Simulation summary

Compound & Symmetry & System & Functional & Mean outward shift of the defect site's first shell of neighbours [Å] & Largest shift of a host atom [Å] \\
\hline
tetragonal ordered Cd$_{0.5}$Hg$_{0.5}$Se & I$\bar{4}$2d & neutral vacancy on the cadmium sublattice, cell size N$_{atoms}$ = 32 & DFT (r2SCAN) & -0.230 & 0.265 \\
tetragonal Co$_9$Se$_8$ & I4/mmm & neutral vacancy on the selenium sublattice (4-fold site), cell size N$_{atoms}$ = 34 & DFT (PBEsol) & -0.593 & 0.598 \\
orthorhombic CsPb$_2$Cl$_5$ & Immm & neutral vacancy on the cesium sublattice, cell size N$_{atoms}$ = 32 & DFT (r2SCAN) & 0.103 & 0.127 \\
rhombohedral Ti$_8$CN$_4$ & R$\bar{3}$m & neutral vacancy on the nitrogen sublattice (site 1 of 2), cell size N$_{atoms}$ = 26 & DFT (r2SCAN) & 0.036 & 0.044 \\
CsPbIrH6 & P3m1 & neutral Pb vacancy, 72-atom cell & DFT (r2SCAN) & -0.117 & 1.573 \\
rhombohedral Hf$_6$TiN$_7$ & R$\bar{3}$ & neutral vacancy on the hafnium sublattice, cell size N$_{atoms}$ = 28 & DFT (r2SCAN) & 0.093 & 0.148 \\
PbCd2Se3 & C2/c & neutral Cd vacancy (site 1 of 2), 36-atom cell & DFT (r2SCAN) & 0.140 & 0.202 \\
hexagonal La$_6$RuNi$_4$Al$_3$Sn & P$\bar{6}$m2 & neutral ruthenium-on-aluminum antisite defect, cell size N$_{atoms}$ = 30 & DFT (r2SCAN) & 0.025 & 0.253 \\